Calculated properties

Calculations on the gas-phase ligand exchange Ni(CH2CHCH2)Cp + SiF4 → NiCpF + SiF3CH2CHCH2 with PW6B95-D3(BJ)//ωB97X-D3(BJ) (remark: not checked against measurements) yield a heat of reaction ΔH at 298 K of 113.8 kJ/mol.
With PW6B95-D3(BJ)//ωB97X-D3(BJ), we obtain for the gas-phase protolysis Co(acac)2 + HN(CH3)2 → Co(N(CH3)2)(acac) + Hacac (Hacac: acetylacetone (enol), acac: acetylacetonate) (remark: the same calculation in ωB97M-V missed its lab check on transition metals' reaction enthalpies) a heat of reaction ΔH at 298 K of 151.7 kJ/mol.
With PBE0-D3(BJ)//ωB97X-D3(BJ), we obtain for the vapor-phase conversion of HfHF₃ and AlH₃ into HfH₂F₂ and AlH₂F by exchange of ligands (remark: not checked against measurements) a heat of reaction ΔH at 298 K of 45.2 kJ/mol.
With PBE0-D3(BJ)//ωB97X-D3(BJ), we obtain for the vapor-phase conversion of Ir(acac)(CO) into IrH(GeH₃)(acac)(CO) by oxidative addition of GeH₄ (acac: acetylacetonate) (remark: the same calculation in ωB97M-V missed its lab check on transition metals' reaction enthalpies) a heat of reaction ΔH at 298 K of -241.5 kJ/mol.